Relaxed structures from a DFT study of an As vacancy near the interface of Al2O3 on In0.5Ga0.5As(110)

They can include metastable forms and reference structures, such as a clean host or a free molecule. Learned potentials proposed many of the starting structures, and made any amorphous part.

A periodic cell (Al120As107Ga60H8In48O180, net moment 1 μB), relaxed in HSE06:
523
Lattice="11.849 12.4576 0 -11.849 12.4576 0 0.4713 -0.3127 30.4117" pbc="T T T"
As 1.634 4.122 0.154
As 1.626 8.215 0.202
As -4.491 8.263 0.185
As 7.361 8.255 0.183
As 1.645 16.574 0.16
As 1.629 20.674 0.202
As -10.233 12.41 0.321
As 1.63 12.418 0.321
As -4.028 16.599 0.438
As 7.815 16.6 0.436
Ga 3.093 6.173 0.496
Ga 3.096 18.63 0.498
Ga -2.765 14.367 0.647
Ga 9.075 14.366 0.64
Ga -2.95 6.457 0.661
Ga -2.902 10.028 0.725
Ga 8.943 10.027 0.718
Ga -2.942 18.912 0.664
Ga -9.121 10.28 0.85
Ga 2.731 10.28 0.844
As -4.089 12.279 0.845
As 7.751 12.277 0.83
Ga -9.112 14.533 0.851
Ga 2.749 14.536 0.883
H -3.266 12.295 2.12
H 8.57 12.293 2.108
In 0.211 4.116 2.359
In 0.275 8.203 2.449
In 0.23 16.571 2.372
In 0.277 20.661 2.448
In -5.783 8.195 2.475
In 6.067 8.192 2.473
In -11.695 12.337 2.5
In 0.172 12.339 2.505
In -5.725 16.608 2.503
In 6.115 16.603 2.498
As -1.365 2.014 2.634
As 4.443 6.146 2.587
As -1.413 6.188 2.562
As -7.438 10.238 2.634
As -1.396 10.225 2.647
As 4.412 10.232 2.63
As -7.377 14.55 2.577
As -1.351 14.472 2.636
As 4.464 14.552 2.628
As -1.402 18.641 2.563
As 4.444 18.607 2.587
As -1.404 22.677 2.644
In -5.995 12.371 2.711
In 5.844 12.373 2.696
As 1.681 4.088 4.576
Ga -2.825 6.156 4.633
As -4.224 8.215 4.599
As 1.73 8.188 4.632
As 7.628 8.203 4.597
As -10.135 12.362 4.629
As 1.728 12.361 4.633
Ga 8.987 14.44 4.646
Ga -8.798 14.475 4.615
As -4.177 16.527 4.619
As 1.695 16.543 4.588
As 7.652 16.532 4.621
Ga -2.803 18.61 4.64
As 1.736 20.644 4.63
Ga 3.122 6.123 4.661
Ga -8.78 10.271 4.719
Ga -2.846 10.28 4.669
Ga 3.072 10.27 4.717
Ga 8.988 10.276 4.659
As -4.243 12.369 4.686
As 7.591 12.363 4.673
Ga -2.83 14.439 4.661
Ga 3.066 14.475 4.699
Ga 3.128 18.577 4.665
In 0.068 4.059 6.645
As -7.353 14.438 6.643
As -1.506 1.969 6.727
As -1.5 6.146 6.727
As 4.461 6.109 6.727
In -5.798 8.193 6.707
In 0.107 8.21 6.689
In 6.053 8.19 6.702
As -1.492 10.297 6.734
In 0.132 12.353 6.71
As -1.464 14.422 6.729
In -5.749 16.536 6.729
In 0.118 16.508 6.684
In 6.05 16.508 6.711
As -1.479 18.579 6.732
As 4.455 18.579 6.738
In 0.116 20.656 6.686
As -1.494 22.729 6.721
In 0.087 24.812 6.686
As -7.385 10.284 6.755
As 4.458 10.268 6.758
In -5.761 12.335 6.825
In 6.031 12.361 6.781
As 4.438 14.441 6.762
Ga -9.052 14.435 8.36
As 1.638 4.06 8.787
Ga -2.861 6.119 8.818
Ga 3.101 6.09 8.79
As -4.217 8.215 8.795
As 1.703 8.162 8.77
As 7.633 8.166 8.791
Ga 3.07 10.243 8.818
Ga -8.734 10.284 8.832
Ga -2.884 10.315 8.802
Ga 8.985 10.263 8.794
As -10.178 12.333 8.814
As 1.702 12.33 8.809
Ga -2.847 14.402 8.798
Ga 3.047 14.426 8.828
Ga 8.982 14.416 8.82
As -4.227 16.458 8.845
As 1.681 16.505 8.796
As 7.625 16.496 8.805
Ga -2.86 18.543 8.812
Ga 3.059 18.584 8.786
As 1.706 20.68 8.773
As 7.619 12.341 8.851
As -4.278 12.388 8.956
As 4.499 5.822 10.807
In 0.097 8.193 10.844
As -1.514 10.272 10.849
As 4.47 18.646 10.806
In 0.098 20.638 10.845
As -1.506 22.718 10.849
As -1.53 1.941 10.913
In 0.094 3.985 10.946
As -1.482 6.091 10.883
In 6.014 8.002 10.856
In -5.839 8.343 10.859
As 4.477 10.159 10.851
As -7.347 10.536 10.868
In 0.104 12.341 10.895
In 5.99 12.311 10.916
In 11.943 12.348 10.942
As -1.519 14.399 10.921
As 4.419 14.409 10.897
In -5.934 15.946 10.853
In 0.095 16.454 10.899
In 6 16.506 10.868
As -1.493 18.544 10.883
In -6.033 12.952 10.985
Ga 3.104 6.028 12.836
Ga -3.014 10.322 12.828
Ga 8.863 10.265 12.847
Ga 3.1 18.56 12.846
As 1.794 3.936 12.942
Ga -2.93 6.07 12.913
As 1.753 8.133 12.865
Ga 3.147 10.206 12.934
Ga -8.71 10.267 12.928
As 1.756 12.273 12.945
As 1.749 16.477 12.943
Ga -2.956 18.476 12.9
As 1.746 20.644 12.872
As 7.569 8.12 12.955
As -4.277 8.172 12.951
As -10.113 12.3 12.985
As 7.51 12.336 13.037
As -4.389 12.397 13.018
Ga -8.602 14.308 13.045
Ga -2.904 14.379 13.029
Ga 3.091 14.379 13.007
Ga 8.925 14.378 12.989
As -4.343 16.41 12.954
As 7.548 16.464 12.978
In -0.041 8.164 14.773
As -1.605 10.232 14.809
In -0.044 20.607 14.784
As -1.611 22.66 14.839
As -1.506 6.02 14.929
In 0.037 12.242 14.915
In 11.85 12.24 14.943
As -1.528 18.468 14.927
As -1.405 1.946 14.967
In 0.182 3.996 15.013
As 4.347 6.059 14.968
As 4.505 10.238 15.033
As -7.351 10.269 15.037
As -1.368 14.4 14.993
In 0.176 16.477 15.034
As 4.358 18.554 14.961
In -5.851 8.138 15.064
In 5.993 8.094 15.069
As 4.442 14.377 15.139
In -5.852 16.457 15.127
In 5.969 16.477 15.098
As -7.39 14.374 15.25
In 6.173 12.346 15.355
In -5.647 12.363 15.378
Ga 2.557 18.78 16.648
Ga 2.539 6.324 16.653
Ga -9.09 9.929 16.75
Ga 2.767 9.928 16.751
Ga -2.886 10.236 16.917
Ga 8.938 10.223 16.931
Ga -2.86 6.005 17.004
As 1.065 8.2 17.049
As -10.177 12.212 16.975
As 1.689 12.211 16.963
Ga 2.82 14.405 17.016
As -3.941 16.254 16.977
As 7.874 16.278 16.952
Ga -2.856 18.449 17.021
Ga -9.034 14.402 17.069
As 1.071 20.641 17.055
As 7.574 8.038 17.191
As -4.263 8.057 17.18
As 1.448 4.141 17.319
Ga -2.264 14.207 17.302
Ga 9.514 14.237 17.257
As 1.477 16.604 17.316
As 7.81 12.393 17.437
As -4.008 12.389 17.451
H -8.371 9.477 18.209
H 3.491 9.479 18.201
H 7.097 16.356 18.247
O 3.548 19.113 18.247
O 3.53 6.654 18.253
O -1.482 9.992 18.293
H -4.726 16.334 18.271
O -1.494 22.437 18.295
O -1.143 2.786 18.446
O -1.088 15.278 18.465
O -1.911 5.532 18.829
O -8.453 13.913 18.946
O 3.406 13.928 18.906
O -1.894 18.002 18.851
Al -0.576 4.39 19.041
O -1.345 12.943 19.018
O 10.477 12.912 19.047
O -6.881 16.568 19.123
O 4.977 16.569 19.119
Al -0.537 16.887 19.088
Al -0.834 11.349 19.207
Al 11.014 11.331 19.21
Al -9.742 12.592 19.328
Al 2.119 12.607 19.311
Al 3.805 5.368 19.397
Al 3.852 7.999 19.369
Al 3.814 17.827 19.391
Al 3.857 20.456 19.367
Al -4.783 8.479 19.63
Al 7.057 8.478 19.636
O -6.589 9.096 19.588
O 5.254 9.098 19.593
Al -2.088 9.13 19.736
O -3.771 9.903 19.696
O 8.072 9.903 19.692
Al -2.096 21.58 19.743
O 0.814 11.199 19.771
O 0.81 23.636 19.78
Al -0.704 1.806 19.948
O -3.061 7.687 19.865
O -3.073 20.144 19.88
Al -0.68 14.286 19.956
Al -7.839 15.198 19.993
Al 4.013 15.198 19.976
O -5.559 11.613 20.091
O 6.292 11.611 20.092
O 2.788 4.149 20.222
Al -2.849 6.052 20.242
O -8.607 11.261 20.22
O 3.246 11.278 20.214
O 2.795 16.611 20.218
O 1.096 1.373 20.27
O 2.288 8.389 20.304
O 1.115 13.841 20.268
Al -2.854 18.508 20.251
O 2.285 20.825 20.303
O 0.715 5.746 20.428
O 4.547 6.641 20.407
Al -6.943 10.634 20.388
Al 4.905 10.639 20.391
O -5.922 14.808 20.437
O 5.936 14.806 20.426
Al -5.622 16.528 20.376
Al 6.233 16.526 20.377
O 0.697 18.176 20.407
O 4.553 19.097 20.406
O -4.502 5.422 20.511
Al 1.923 10.117 20.536
O -4.507 17.879 20.517
Al 1.923 22.554 20.538
O -0.912 3.615 20.709
O -0.556 8.568 20.685
O -0.904 16.074 20.737
O -0.559 21.01 20.685
O -1.756 10.773 20.765
O 10.088 10.751 20.773
Al -3.74 11.239 20.761
Al 8.113 11.234 20.766
Al -5.528 13.183 20.776
Al 6.327 13.182 20.773
Al 0.808 7.43 20.89
Al 0.8 19.868 20.878
O -3.796 13.028 21.115
O 8.056 13.023 21.118
O -5.107 7.983 21.407
O 6.731 7.984 21.412
Al 1.662 4.663 21.48
Al 1.665 17.11 21.479
Al -5.951 6.399 21.553
Al 5.891 6.399 21.556
O -1.173 13.669 21.683
O 10.672 13.677 21.69
O -8.31 14.646 21.676
O 3.549 14.643 21.659
Al 1.848 1.826 21.788
Al 1.862 14.279 21.792
O -2.009 5.957 21.857
O -6.453 17.045 21.866
O 5.405 17.043 21.866
O -2.016 18.412 21.867
Al -0.645 9.978 21.974
Al -0.641 22.426 21.976
O -6.848 10.214 22.144
O 4.997 10.22 22.149
O -6.616 12.901 22.081
O 5.242 12.903 22.081
Al -1.615 4.229 22.221
O 1.217 9.988 22.154
Al -2.823 13.9 22.236
Al 9.023 13.902 22.238
Al -1.623 16.686 22.237
O 1.218 22.432 22.157
O -4.079 10.528 22.401
O 7.767 10.524 22.404
O 1.135 3.243 22.507
O 1.149 15.695 22.512
Al -5.363 9.28 22.563
Al 6.479 9.281 22.568
O -3.089 15.63 22.614
O 8.763 15.635 22.609
O 2.616 5.476 22.719
O 0.581 7.126 22.714
O 2.621 17.934 22.708
O 0.58 19.559 22.701
Al -1.207 7.187 22.987
O -10.428 12.998 22.959
O 1.425 12.994 22.957
Al -7.034 14.464 22.988
Al 4.82 14.467 22.98
Al -1.207 19.638 22.99
O 5.165 6.651 23.137
Al -0.369 12.908 23.053
Al 11.475 12.907 23.055
O 5.168 19.11 23.131
O -1.414 8.915 23.186
O -1.405 21.366 23.192
Al 4.314 5.076 23.317
O -0.791 11.271 23.298
O 11.061 11.268 23.297
Al -7.08 11.643 23.259
Al 4.771 11.65 23.262
Al 4.319 17.533 23.313
O -0.708 4.418 23.711
Al 1.969 9.702 23.723
O -2.897 12.929 23.715
O 8.954 12.929 23.716
O -0.703 16.87 23.716
Al 1.973 22.156 23.726
O 2.894 8.224 23.849
O 2.892 20.674 23.845
Al 1.965 6.662 23.91
O -5.395 14.464 23.88
O 6.461 14.472 23.873
Al 1.967 19.113 23.905
Al -3.883 11.425 23.953
Al 7.969 11.423 23.954
O -7.561 15.917 24.03
O 4.286 15.915 24.023
O -8.643 10.94 24.138
O 3.197 10.953 24.139
Al -4.238 15.79 24.11
Al 7.617 15.8 24.104
O -5.691 8.752 24.189
O 6.153 8.754 24.195
O -5.581 11.733 24.201
O 6.272 11.74 24.204
O -7.754 13.233 24.162
O 4.098 13.239 24.157
Al 0.475 3.03 24.285
Al 0.48 15.482 24.289
O -0.658 1.593 24.361
Al 4.531 7.684 24.4
O -0.658 14.049 24.358
Al 4.532 20.141 24.394
Al 2.357 13.044 24.483
Al -9.496 13.057 24.483
O -1.716 6.74 24.61
Al -1.123 10.072 24.597
O -1.714 19.191 24.613
Al -1.12 22.528 24.599
O -4.913 17.238 24.654
O 6.935 17.243 24.653
O 2.071 2.276 24.948
O 3.608 6.06 24.902
O 0.703 9.723 24.918
O 2.072 14.723 24.948
O 3.612 18.513 24.896
O 0.707 22.181 24.92
O -2.972 10.317 24.957
O 8.88 10.317 24.959
Al -0.605 5.369 25.249
Al -2.326 13.775 25.223
Al 9.523 13.778 25.224
Al -5.825 13.184 25.261
Al 6.039 13.198 25.252
O 8.833 15.412 25.348
Al -0.602 17.822 25.253
O 0.914 6.429 25.388
O -3.018 15.408 25.35
O 0.917 18.883 25.384
Al -8.146 15.285 25.561
Al 3.704 15.278 25.555
O 0.249 3.873 25.845
O 0.255 16.326 25.849
Al -5.289 8.524 25.905
Al 6.56 8.521 25.91
Al -8.527 11.062 25.976
Al 3.318 11.059 25.982
O -9.786 12.301 26.041
O 2.058 12.296 26.044
O -4.122 12.97 25.956
O 7.734 12.977 25.955
O -4.314 7.031 26.075
Al -2.566 7.056 26.143
O -7.023 8.199 26.117
O 4.827 8.194 26.124
O -4.314 19.486 26.076
Al -2.564 19.508 26.145
O -6.922 11.485 26.313
O 4.925 11.466 26.311
O -6.832 14.292 26.332
O 5.023 14.29 26.326
Al -4.992 17.788 26.287
Al 6.857 17.791 26.286
O -1.071 10.339 26.376
O -1.068 22.793 26.378
Al 3.789 5.645 26.631
Al 3.79 18.099 26.627
O 3 4.02 26.726
O -1.641 5.675 26.747
O 3.004 16.473 26.721
O 2.522 9.738 26.829
Al 0.657 9.972 26.771
Al -2.859 10.123 26.78
Al 8.992 10.12 26.781
O -1.637 18.129 26.75
O 2.526 22.201 26.826
Al 0.661 22.429 26.771
O -4.704 9.84 26.918
O 7.147 9.836 26.922
O -1.748 13.903 26.872
O 10.101 13.906 26.872
O 5.377 5.462 27.07
Al 1.189 6.844 27.135
O 5.378 17.925 27.069
Al 1.192 19.299 27.132
Al 1.329 3.697 27.236
Al -2.858 15.529 27.154
Al 8.99 15.53 27.152
Al 1.335 16.15 27.239
O -2.393 8.392 27.273
O -2.39 20.846 27.273
O 2.905 6.992 27.429
O 2.908 19.449 27.422
Al 3.745 8.593 27.509
O -4.116 16.78 27.483
O 7.731 16.78 27.481
Al 3.746 21.051 27.503
O 0.307 8.3 27.582
O 0.312 20.756 27.581
Al 5.761 10.748 27.684
Al -6.087 10.752 27.683
Al -3.926 12.821 27.717
Al 7.925 12.821 27.716
O 0.949 2.007 27.812
Al -10.085 12.811 27.812
Al 1.764 12.807 27.817
O 0.951 14.461 27.816
O 0.752 5.295 27.94
O 0.757 17.75 27.941
O -2.771 11.493 27.97
O 0.503 11.487 27.957
O 9.081 11.493 27.967
O 0.505 23.948 27.953
Al -6.886 13.687 28.074
Al 4.964 13.684 28.07
Al -0.757 1.884 28.238
Al -0.756 14.339 28.239
O -1.442 3.533 28.308
Al -0.983 5.233 28.333
O -5.561 12.355 28.288
O 6.289 12.353 28.283
O -8.457 13.043 28.264
O 3.396 13.033 28.252
O -3.792 14.465 28.273
O 8.056 14.465 28.272
O -1.439 15.989 28.309
Al -0.978 17.688 28.336
O -7.097 9.594 28.474
O 4.752 9.591 28.48
Al -1.182 8.271 28.61
Al -1.178 20.727 28.609
Al -1.123 11.501 28.776
Al 10.728 11.502 28.772
Al 6.959 15.788 28.849
Al -4.888 15.788 28.852
O -6.407 15.041 29.016
O 5.441 15.04 29.01
O -1.338 6.622 29.339
O -1.331 19.078 29.34
O -1.27 9.83 29.479
O -1.15 13.188 29.494
O 10.699 13.189 29.493
O -1.269 22.288 29.476
H 4.637 5.865 29.757
H 4.639 18.328 29.757
